First-principles data

At the BLYP level, AuCuIn2Si4 [P3m1, no. 156] (remark: doubtful: it includes the strain energy of another functional's geometry) shows a formation enthalpy of 0.41 eV per atom.